With optB88-vdW//rev-vdW-DF2, we obtain for the reaction Ir(C2H4)2(acac)* → Ir(C2H4)2* + acac* on Ir(211) precovered with 4.4 Al per nm² (1.82 nm² cell, acac: acetylacetonate) (remark: the same calculation in rev-vdW-DF2 missed its lab check on clean surfaces' barriers; an adsorbed state may be short-lived; the barrier may be far too high, as the path may not begin at the reactant's lowest pose; no saddle was found on the path) a top of the proposed energy profile, referenced to the adsorbed reactant of 0.43 eV.

With TASK, we obtain for the H interstitial near the SiO2/Si(001) interface (model 2) (1.2 Å into the Si from interface 1, bonded to 2 Si at charge +1, bonded to 1 O at charge -1) (remark: one site in one model; the same calculation in HSE06 missed its lab check) a defect level (+1/0) above E_V of silicon of 0.36 eV.